{"formula": "Sr₂Ag₄Sn₃Bi", "sg": "#115", "xc": "r2SCAN", "average atomic basin volume of strontium from Bader analysis [Å³]": 21.4, "average atomic basin volume of silver from Bader analysis [Å³]": 25.1, "average atomic basin volume of tin from Bader analysis [Å³]": 29.3, "average atomic basin volume of bismuth from Bader analysis [Å³]": 32.0}
{"formula": "Sr₂CeThN₄", "sg": "#10", "xc": "r2SCAN", "splitting of the top two valence bands [eV]": 0.00}
{"formula": "LaRh₄O₈", "sg": "#166", "xc": "r2SCAN", "intensity reflection coefficient at 450 nm [%]": 30, "intensity reflection coefficient at 550 nm [%]": 24, "intensity reflection coefficient at 633 nm [%]": 21, "intensity reflection coefficient at 650 nm [%]": 20}
{"formula": "Ba₂Au₆InSi", "sg": "#166", "xc": "r2SCAN", "E_form [eV atom⁻¹]": -0.56}
{"formula": "TlBr₃", "sg": "#12", "xc": "r²SCAN+rVV10", "Tl-site Vzz [×10²¹ V/m²]": 0.77, "asymmetry parameter of the electric field gradient at Tl": 0.68}
{"formula": "PbCdCoO4", "sg": "Imma", "xc": "HSE06", "largest magnitude of the magnetisation integrated over one Co-centred atomic sphere [Bohr magnetons]": 2.65}
{"formula": "CsCrCl3", "sg": "C2/c", "experiment": "CsCrCl3 (phase not stated): ordered moment = 3.2 μB (for Cr, neutron diffraction)", "xc": "r²SCAN+U+rVV10", "maximum spin moment within an atomic sphere [Bohr magnetons]": 3.42, "stabilization energy of the best altermagnetic state over the best competing magnetic state [meV per magnetic atom]": -0.2}
{"formula": "La2AgAu3", "sg": "Imm2", "xc": "r2SCAN", "real part of the dielectric function at 633 nm": -3.5, "optical dielectric constant (imaginary part, 633 nm)": 13}